First-principles data

- Sn6S5Se (space group #38), (001) in-plane biaxial strain of -3%, no out-of-plane cell relaxation: LDA energy relative to the unstrained cell 21.03 meV/atom, mean in-plane stress, positive in tension -5.031 GPa
- MgZn2S3 (space group P3m1), +1% biaxial strain in the (0001) plane: LDA energy relative to the unstrained cell 1.575 meV/atom, mean in-plane stress, positive in tension 1.430 GPa
- Si3GeSn2 (space group #44), uniaxially strained by +0.8% along [001]: GFN1-xTB (tight binding) energy relative to the unstrained cell 0.410 meV/atom, uniaxial stress, positive in tension 0.404 GPa
- Ge2CO2 (space group #119), ε_biax = -1.6% in the (001) plane: PBE+D3(BJ) energy relative to the unstrained cell 5.589 meV/atom, mean in-plane stress, positive in tension -4.591 GPa
- ScAlO3 (space group #161), ε_biax = +1.6% in the (0001) plane: PET-MAD-S 1.6 (machine-learned potential) energy relative to the unstrained cell 7.529 meV/atom, mean in-plane stress, positive in tension 7.613 GPa
- Zr2FeSe2S2 (space group #8), (001) in-plane biaxial strain of +1%, no out-of-plane cell relaxation: SevenNet-l3i5+D3(BJ) (machine-learned potential) energy relative to the unstrained cell 1.864 meV/atom, mean in-plane stress, positive in tension 1.452 GPa
- Cd2MnS3 (space group #44), uniaxially strained by +2.25% along [010]: CHGNet 0.3.0+D3(BJ) (machine-learned potential) energy relative to the unstrained cell 0.656 meV/atom, uniaxial stress, positive in tension 0.443 GPa
- HfV2O7 (space group #205), ε_biax = +2.4% in the (111) plane: PBEsol energy relative to the unstrained cell 7.688 meV/atom, mean in-plane stress, positive in tension 3.202 GPa
- Zr2PtNiSi4 (space group #6), ε_biax = +1% in the (001) plane: PET-OMat-S (machine-learned potential) energy relative to the unstrained cell 2.087 meV/atom, mean in-plane stress, positive in tension 2.113 GPa
- MoTe4Br, 2D sheet, uniaxially strained in-plane by +2%, normal to a shortest lattice vector, remaining dimensions unchanged: SevenNet-0 (machine-learned potential) energy relative to the unstrained cell 5.654 meV/atom, uniaxial stress, positive in tension 0.100 N/m
- MgTi4O8 (space group #166), ε_biax = +1.6% in the (0001) plane: MACE-MPA-0 (machine-learned potential) energy relative to the unstrained cell 5.576 meV/atom, mean in-plane stress, positive in tension 4.720 GPa
- ordered InP0.2As0.8 (space group #82), ε_biax = +1% in the (001) plane: GFN1-xTB (tight binding) energy relative to the unstrained cell 0.844 meV/atom, mean in-plane stress, positive in tension 0.491 GPa
- Cd2Ta2O7 (space group Fd-3m), +1% uniaxial strain along [110]: MACE-MPA-0 (machine-learned potential) energy relative to the unstrained cell 0.885 meV/atom, uniaxial stress, positive in tension 2.129 GPa
- MnFeCo3Ni3 (space group #99), ε_biax = +1.5% in the (001) plane: MEAM (force field) energy relative to the unstrained cell 3.804 meV/atom, mean in-plane stress, positive in tension 3.531 GPa
- K2BaSnO4 (space group #12), (100) in-plane biaxial strain of +3.6%, no out-of-plane cell relaxation: SevenNet-l3i5+D3(BJ) (machine-learned potential) energy relative to the unstrained cell 22.51 meV/atom, mean in-plane stress, positive in tension 5.347 GPa
- In2AlSb2As (space group #156), ε_biax = +2.4% in the (0001) plane: r2SCAN energy relative to the unstrained cell 11.62 meV/atom, mean in-plane stress, positive in tension 2.419 GPa